We ran r2SCAN+U on Rb$_{3}$Sr$_{2}$UO$_{6}$ (C2/m, no. 12) (temp. 300 K) and found that its median mean free path (MFP) of heat-conducting phonons is 17 nm, its median heat-carrier speed is 2.2 km s⁻¹ and its median lifetime of heat-carrying phonons is 8.4 ps. When LuCuB5O10 (Ibam) is calculated with r2SCAN and HSE06, the electronic part of the relative permittivity (ε$_{el}$) is 2.99, the ionic dielectric constant is 3.97, the optical index n is 1.73, the birefringence is 0.132, the reflectance R (hν < E$_{g}$) is 0.071 and the electronic polarizability α$_{e}$ is 15.7 Å³ per formula unit. When InMoO$_{4}$ (C2/c, no. 15) (temp. 600 K) is calculated with r2SCAN+U, the lattice thermal conductivity (k$_{L}$) is 2.8 W/(m·K), the κ$_{L}$ (isotopically pure) is 2.8 W/(m·K), the κ$_{L}$ at 100 nm grain size is 2.4 W/(m·K), the lattice component of thermal diffusivity is 0.83 mm²/s, the heat capacity at constant volume (C$_{v}$) is 3.32 MJ/(m³ K) and the specific-heat-weighted anharmonic phonon linewidth in percent of frequency is 5.7. We ran r2SCAN+rVV10 on SrIn$_{2}$As$_{2}$ (P6$_{3}$/mmc, no. 194) and found that its average phonon frequency ⟨ω⟩ is 129 cm^-1, its θ$_{D}$ (from mean phonon frequency) is 248 K, its largest gap in the vibrational density of states (VDOS) is 12 cm^-1, its E$_{ZPE}$ is 24.1 meV per atom and its specific heat c$_{v}$ at 298 K is 0.257 kJ/(kg K). When K$_{2}$PbNi(NO$_{2}$)$_{6}$ (Fm$\bar{3}$, no. 202) is calculated with r2SCAN+U and HSE06, the frequency of the strongest IR mode is 1341 cm^-1, the highest infrared intensity among the vibrational modes is 4638 km/mol, the sum of IR intensities is 6358 km/mol and the frequency of the highest polar LO mode is 1379 cm^-1. We ran r2SCAN on TiW3 (Immm) and found that its electron–phonon mass-enhancement parameter λ is 0.37, its percentage of the electron-phonon coupling constant λ from the three lowest branches is 33 %, its superconducting critical temperature T$_{c}$ is 0.17 K, its T$_{c}$ (anisotropic) is 0.26 K, its T$_{c}$^McMillan is 0.21 K and its Tc (Allen-Dynes) is 0.21 K. When Y6PtO12 (R-3) (at 300 K) is calculated with r2SCAN, the lattice thermal conductivity (k$_{L}$) is 4.1 W/(m·K), the κ$_{L}$ (isotopically pure) is 4.2 W/(m·K), the κ$_{L}$ at 100 nm grain size is 3.0 W/(m·K), the lattice component of thermal diffusivity is 1.7 mm²/s, the heat capacity at constant volume (C$_{v}$) is 2.46 MJ/(m³ K) and the specific-heat-weighted anharmonic phonon linewidth in percent of frequency is 2.5. We ran r2SCAN on LuCuS$_{2}$ (Pnma, no. 62) and found that its static dielectric constant ε$_{0}$ is 14.4.